Computed values

[LDA] hexagonal ordered Sn0.5Ge0.5 in No. 194, (0001) surface plane, 21.2 Å film with H-terminated surfaces: near-Fermi-level density of states (DOS, window half-width ≈ 0.2 eV) = 0.029 states/eV per atom